Calculated properties

Calculations on the removal of one surface atom as SiF4(g) on Si0.5Ge0.5(100)-2×1 with one H per dimer atom, post-replacement of 6.5 H/nm² with F (1.23 nm² cell) with r²SCAN+rVV10 (remark: not checked against measurements; a rebuilt layer, which a real surface needn't reach; an upper bound; one random arrangement of the alloy) yield an energy cost of removal at the easiest site found, with any ligands abstracted from the surface of 1.75 eV.
Calculations on the removal of one surface atom as HfF4(g) on rearranged form of amorphous HfO2 with F, after adsorbing 3.3 HF per nm² (1.20 nm² cell) with r²SCAN+rVV10 (remark: not checked against measurements; a rebuilt layer, which a real surface needn't reach; an upper bound; one patch of a glass that a learned potential made) yield an energy cost of removal at the easiest site found, with any ligands abstracted from the surface of 4.23 eV.
With r²SCAN+rVV10, we obtain for the removal of one surface atom as SiCl2(g) on Si(100) slab with Cl surface coverage of 13.5 atoms per square nanometre, built from the bare p(2×2) surface with buckled dimers (1.18 nm² cell) (remark: not checked against measurements; a rebuilt layer, which a real surface needn't reach; an upper bound) an energy cost of removal at the easiest site found, with any ligands abstracted from the surface of 1.81 eV.
Calculations on the removal of one surface atom as CuBr(g) on initially bare Cu(100), after adsorbing 11.8 Br per nm² (1.01 nm² cell) with rev-vdW-DF2//r²SCAN+rVV10 (remark: not checked against measurements; a rebuilt layer, which a real surface needn't reach; an upper bound) yield an energy cost of removal at the easiest site found, with any ligands abstracted from the surface of 2.31 eV.
Calculations on the removal of one surface atom as H2O(g) on originally adsorbate-free amorphous InGaZnO4 following an uptake of 1.7 HF per nm² (1.16 nm² cell) with r²SCAN+rVV10 (remark: not checked against measurements; a rebuilt layer, which a real surface needn't reach; an upper bound; one patch of a glass that a learned potential made) yield an energy cost of removal at the easiest site found, with any ligands abstracted from the surface of 2.86 eV.
With RPBE//r²SCAN+rVV10, we obtain for the removal of one surface atom as AlF3(g) on bare AlN(10-10) following fluorine adsorption, 8.6 × 10¹⁴ cm⁻² F added (0.93 nm² cell) (remark: not checked against measurements; a rebuilt layer, which a real surface needn't reach; an upper bound) an energy cost of removal at the easiest site found, with any ligands abstracted from the surface of 5.69 eV.
With r²SCAN+rVV10, we obtain for the removal of one surface atom as Al(g) on S/Al(111) with 4.8 S atoms nm⁻² adsorbed on the originally clean surface (0.83 nm² cell) (remark: not checked against measurements; an upper bound) an energy cost of removal at the easiest site found, with any ligands abstracted from the surface of 4.28 eV.
With r²SCAN+rVV10, we obtain for the removal of one surface atom as TiF4(g) on rearranged form of fluorinated rutile TiO2(110), with terminal F and bridging F, after replacing 3.5 O per nm² by 2 F each (1.15 nm² cell) (remark: not checked against measurements; a rebuilt layer, which a real surface needn't reach; an upper bound; sensitive to the slab's thickness) an energy cost of removal at the easiest site found, with any ligands abstracted from the surface of 1.57 eV.